First-principles data

[Ru(C<sub>3</sub>H<sub>4</sub>N<sub>2</sub>)(H<sub>2</sub>O)<sub>5</sub>]²⁺ in aqueous solution, octahedral, singlet, ligand bound by 1 ring N, protonated at ring N; ligand, in any protonation state: imidazole by B3LYP-D4/C-PCM with no outer waters => bond distance d(O–H) for the H with the most positive atomic charge 0.972 angstrom, zero-point energy 525.6 kJ/mol, number of atoms directly bonded to the ruthenium atom 6